First-principles data

1. MnGe3S2Te2 in R-3m, No. 166: PET-OMat-S (machine-learned potential) heat of formation -0.16 eV atom⁻¹
2. LiFeC2O6 in R-3: PET-OMat-S (machine-learned potential) (remark: not the ground state; without LO-TO splitting) top zone-centre optical mode 1378 cm⁻¹
3. SnMoTe4, two-dimensional structure: PBEsol (remark: doubtful) vacuum work function 4.36 eV
4. MnSnGe in I4mm, No. 107: PBEsol+SOC magnetic moment 0.89 Bohr magnetons per atom
5. SNF in P-421c: vdW-DF2 atomic volume 14.5 A^3/atom
6. Mo5Ni2 in C2/m, at 3 GPa: PBEsol density of states within about 0.2 eV of the Fermi energy 0.818 states/eV per atom
7. In2AlGaSe4 in P1, +1.6% biaxial strain in the (010) plane, other dimensions held: PBEsol me* 0.20 m₀
8. Chevrel-phase Mo3Te4: PBEsol calculated bandgap energy 0.00 eV; vs measured: band gap = 0 eV (hR15, a metal, no gap)